First-principles data

freestanding ZrO2 membrane with (011) faces and 8 cation layers, derived from the polar oIII polymorph (Pca2_1), bulk polarization along c, 1×2 supercell, OH⁻ on the positive termination and H⁺ on the negative one, each at a coverage of 1 per 76 Å² cell by r²SCAN+rVV10 (remark: not checked against measurements) => percentage change from bulk in the separation of cation layers 7 and 8 (labelled from the positively polarised face) -13.7 %
freestanding Hf0.5Zr0.5O2 membrane with (011) faces and 8 cation layers, derived from the polar oIII polymorph (Pca2_1), polarization along the c axis, alternating Hf/Zr layers, coverage of 1 H2O per 37 Å² on each surface by r²SCAN+rVV10 (remark: not checked against measurements; it may have no barrier to the lower form; only metastable) => percentage change from bulk in the separation of cation layers 7 and 8 (labelled from the positively polarised face) -11.1 %
freestanding HfO2 membrane with (011) faces and 8 cation layers, derived from the polar oIII polymorph (Pca2_1), polar axis [001], clean surfaces, cell relaxed in plane, unrelaxed areas, surfaces named by the polarization before relaxation by r²SCAN+rVV10 (remark: this method missed its lab check; the film left that phase as it relaxed, and what it became depends on the search) => percentage change from bulk in the separation of cation layers 7 and 8 (labelled from the positively polarised face) -38.7 %